Simulation summary

Calculations on an O vacancy in the interface region of nitrided SiO2 on Si(001) (0.1 Å from interface 1 in a-SiO2, coordinated by 2 Si) with DFT (r2SCAN) (remark: one site in one model; shallow levels aren't counted) yield a thermodynamically stable charge state across the entire band gap of Si of 0.00 e.